Computed values

Formula & Case & Method & Remark & TS distance between the H and O atoms that become bonded [Å] & TS bond length of the O–H bond that is cleaved [Å] & TS bond length of the Ti–O bond that is cleaved [Å] & Lower bound on the TS imaginary frequency [cm⁻¹] \\
\hline
amorphous Ta2O5 with 4.7 OH per nm² & reaction O-H* + O-Ti(OiPr)3* → (O)2Ti(OiPr)2* + iPrOH (later ligand exchange; following O-H* + Ti(OiPr)4 → O-Ti(OiPr)3* + iPrOH; the grafted Ti is bonded to two O and one OH of the surface), 1.27 nm² cell & r²SCAN+rVV10 & one patch of a glass that a learned potential made & 1.24 & 1.21 & 2.00 & 849 \\